crystal	space group	system	theory	remark	result
bare α-Al₂O₃(0001) slab	-	ordered monolayer of the phosphonic acid C12H11O3P (R-PO(OH)2 → RPO3H* + H*, R = biphenyl-4-yl, H* on a surface anion), molecular coverage 3.41 nm⁻², 2 per periodic cell	rev-vdW-DF2	this kind of calculation missed its lab check; protons moved, so the layer isn't quite the equation's product; includes a rearrangement of the surface	SAM thickness (uncoated surface's top atom to molecules' top atom, H atoms excluded) 10.1 Å
clean Si(001) 2×1	-	reaction C (adatom) + Si (top layer) → C (top layer) + Si (adatom) (an adatom's exchange into the top layer), surface supercell of 2.36 nm²	r2SCAN+rVV10	not checked against measurements	reaction energy (ΔE_rxn) -0.43 eV
cyclo[CCHCHCHCH] adsorbed on Si-terminated C54-TiSi2(111) precovered with 8.8 Si per nm²	-	A = 1.36 nm²	r2SCAN+rVV10//rev-vdW-DF2	the same calculation in rev-vdW-DF2 missed its lab check on clean surfaces	formation energy relative to CH₄(g) and H₂(g) 6.65 eV
gas-phase dissociative electron attachment e⁻ + InCl2(OMe) → InCl2 + OCH3⁻	-	-	PBE0-D3(BJ)//ωB97X-D3(BJ)	not checked against measurements	thermochemical onset at 0 K 1.27 eV
wurtzite zinc oxide	No. 186	Se atom occupying an O lattice site (Se_O), charge +1, spin 1/2, about C1 symmetry, nucleus: Zn with 3 O at 1.93 to 1.95 Å and 1 Se at 2.39 Å, 2.39 Å from the atom with the most spin	PBEsol on HSE06 geometries	-	⁶⁷Zn quadrupolar coupling constant CQ 26.6 MHz; site spin magnetisation (Voronoi-cell integration) 0.027 electrons
zincblende boron phosphide	No. 216	S atom occupying a P lattice site (S_P), q = +1, no scattering by free electrons or holes	HSE06 (partly with r2SCAN force constants) + T-matrix and Boltzmann transport	the same calculation in r2SCAN missed its lab check on dopants that give free carriers	300 K lattice thermal conductivity at a defect density of 1E17 cm-3 536 W/m·K; lattice thermal conductivity at 300 K for a defect concentration of 1 × 10¹⁸ cm⁻³ 535 W/m·K; lattice heat conductivity for 1 × 10¹⁹ defects per cubic centimeter at 300 K 533 W/m·K; κ_latt(300 K) at a defect concentration of 1×10²⁰ cm⁻³ 511 W/m·K; 300 K lattice thermal conductivity at a defect density of 1E21 cm-3 388 W/m·K
gaseous GeHF3	-	name: trifluorogermane	r2SCAN-D4//ωB97X-D3(BJ)	this method's mean absolute error is over its lab check's limit	vertical ionisation energy (VIE) 13.53 eV
β-silicon nitride	-	Mg atom occupying a Si lattice site (Mg_Si), charge 0, spin 1, about Cs symmetry, nucleus: N with 3 Si at 1.72 to 1.74 Å, 5.58 Å from the atom with the most spin, mean of 2 alike	HSE	-	principal component of A(¹⁴N) with the smallest absolute value 0.43 MHz; intermediate-magnitude principal value of the ¹⁴N hyperfine tensor 0.49 MHz; principal ¹⁴N hyperfine coupling constant of largest magnitude 3.21 MHz; core-polarization correction to the ¹⁴N Fermi-contact hyperfine coupling -0.84 MHz
a free-standing (001) film of 6 cation layers cut from anatase (I41/amd) TiO2	-	2×2 cell, with 1 NH3 taken up on each face per 57 Å² cell	LDA on r2SCAN+rVV10 geometries	not checked against measurements; sensitive to the arrangement of H	vacuum-level difference ΔE_vac between the two sides (absolute value) 0.00 eV
reaction Mo(C6H6)2* → Mo(cyclo[CCHCHCHCHCH])(C6H6)* + H* on Mo(110) precovered with 1.7 C6H6 per nm²	-	A = 1.75 nm²	harmonic transition-state theory on RPBE//rev-vdW-DF2	any barrier to entering the layer is left out; may be too fast, as any rise to the separated fragments isn't counted	log₁₀ of the reaction probability per gas-surface collision at 300 °C, without blocking by the layer -14.9
reaction Ru(Me-amd)(CO)2* → Ru(Me-amd)(CO)* + CO* on Ru(0001)	-	Me-amd: N,N'-dimethylacetamidinate	RPBE//rev-vdW-DF2	this method puts whole depositions too far uphill	reaction energy with each species adsorbed separately -0.53 eV
RhY₂Si₃	No. 194	structure optimized with r2SCAN	HSE	-	vF (Fermi-surface average) 5.76 ×10⁵ m/s